Calculated properties

We ran GGA-PBEsol on the (001) surface of CsAu2F7 (C2/c) (9.4 Å film) and found that its ionisation energy is 7.74 eV.
We ran HSE03+SOC on a sheet of HfTeSe4 (C2/m) (2 layers) and found that its ionisation energy is 5.69 eV.
We ran r²SCAN on the (10-11) surface of BaV2F6 (P-31m) (14.3 Å film) (remark: not the ground state) and found that its ionisation energy is 2.69 eV.
We ran HSE on the (010) surface of Pb4SnSe4Te (Cm) (6.5 Å film) and found that its ionisation energy is 4.75 eV.
When the (101) surface of Rb2TeBr4I2 (I4/m) (12.7 Å film) is calculated with HSE, the ionisation energy is 6.35 eV.
When a free-standing 2D crystal of PtTeSe4 is calculated with r²SCAN, the ionisation energy is 5.24 eV.
When the (11-20) surface of RbLiSnF6 (P312) (8.1 Å film) is calculated with HSE12, the ionisation energy is 8.64 eV.
When the (11-20) surface of KBiSSe (R3m) (8.3 Å film) is calculated with LDA, the ionisation energy is 4.66 eV.